When aqueous [Ru(C2H7NO)(OH)(H2O)4]⁺ (octahedral, singlet, ligand bound by 1 amine N, protonated at alcohol O; ligand, in any protonation state: ethanolamine) is calculated with B3LYP-D4/C-PCM with no outer waters, the Ru–N(amine) bond length is 2.110 Å, the Ru–OH distance is 2.095 Å, the shortest ruthenium–water bond length is 2.154 Å and the max. ruthenium–water bond length r(Ru–O$_w$) is 2.202 Å.